Simulation summary

We ran DFT-r2SCAN on Gd4PdSb4 (R3m) and found that its volumetric mass density is 7.82 g/cm^3, its energy relative to competing phases is 23 meV per atom, its atomisation energy per atom is 4.65 eV atom⁻¹ and its density of states at the Fermi energy is 0.15 per eV per atom.
When AgAsP2S6 (P21) is calculated with DFT-r2SCAN, the volumetric mass density is 3.15 g/cm^3, the energy relative to competing phases is 15 meV per atom and the atomisation energy per atom is 3.26 eV atom⁻¹.
When MgCoBeH5 (P4/nmm) (nonmagnetic calculation) is calculated with DFT-r2SCAN, the volumetric mass density is 3.03 g/cm^3 and the atomisation energy per atom is 2.82 eV atom⁻¹.
We ran DFT-r2SCAN on AlCr3S6 (Pna21) and found that its volumetric mass density is 3.47 g/cm^3, its energy relative to competing phases is 87 meV per atom and its atomisation energy per atom is 4.20 eV atom⁻¹.
We ran r2SCAN+rVV10 on BaPdTe2 (Cmcm) and found that its volumetric mass density is 6.16 g/cm^3, its energy relative to competing phases is 123 meV per atom and its atomisation energy per atom is 4.02 eV atom⁻¹.
We ran DFT-r2SCAN on La2SiB7 (Pmc21) and found that its volumetric mass density is 5.19 g/cm^3, its energy relative to competing phases is 26 meV per atom, its atomisation energy per atom is 6.22 eV atom⁻¹ and its density of states at the Fermi energy is 0.14 per eV per atom.
We ran DFT-r2SCAN on Cu3MnFeS4 (I-42m) and found that its volumetric mass density is 4.59 g/cm^3, its energy relative to competing phases is 48 meV per atom and its atomisation energy per atom is 4.00 eV atom⁻¹.
When Hf3Ge2 (P4/mbm) is calculated with DFT-PBE, the volumetric mass density is 11.89 g/cm^3, the energy relative to competing phases is -11 meV per atom, the atomisation energy per atom is 6.03 eV atom⁻¹ and the density of states at the Fermi energy is 0.71 per eV per atom.
When AlTiTaO6 (P2) is calculated with DFT-r2SCAN, the volumetric mass density is 6.41 g/cm^3, the energy relative to competing phases is 48 meV per atom and the atomisation energy per atom is 6.90 eV atom⁻¹.
We ran r2SCAN+rVV10 on niobium oxide dibromide (NbOBr2) (P-1) and found that its volumetric mass density is 4.89 g/cm^3, its energy relative to competing phases is -39 meV per atom and its atomisation energy per atom is 4.92 eV atom⁻¹.
We ran r2SCAN+rVV10 on Ba4(Se2)(HF2)2F4 (P-1) and found that its volumetric mass density is 4.71 g/cm^3, its energy relative to competing phases is 48 meV per atom and its atomisation energy per atom is 4.75 eV atom⁻¹.
When CsCaBi (P4/nmm) is calculated with DFT-r2SCAN, the volumetric mass density is 4.63 g/cm^3 and the atomisation energy per atom is 2.61 eV atom⁻¹.
When LiRhTiO4 (Pmc21) is calculated with DFT-r2SCAN, the volumetric mass density is 5.10 g/cm^3, the energy relative to competing phases is 30 meV per atom and the atomisation energy per atom is 5.52 eV atom⁻¹. As measured, LiRhTiO4 (spinel, Fd-3m) has a density of 4.94 g/cm³ (X-ray).
When ScFe4P2 (P42/mnm) is calculated with DFT-PBE, the volumetric mass density is 6.44 g/cm^3, the atomisation energy per atom is 5.11 eV atom⁻¹ and the density of states at the Fermi energy is 0.80 per eV per atom.
We ran DFT-r2SCAN on EuBe2Ge2 (I4/mmm) and found that its volumetric mass density is 6.40 g/cm^3, its energy relative to competing phases is 16 meV per atom, its atomisation energy per atom is 3.86 eV atom⁻¹ and its density of states at the Fermi energy is 0.23 per eV per atom.
When CsCr2F6 (C2) is calculated with DFT-r2SCAN, the volumetric mass density is 3.57 g/cm^3, the energy relative to competing phases is 74 meV per atom and the atomisation energy per atom is 4.40 eV atom⁻¹.